1. tetragonal VCs$_{2}$Br$_{5}$ in I4mm, #107: r2SCAN+U+rVV10 m$_{e}$* (∥ ab) 16 m_0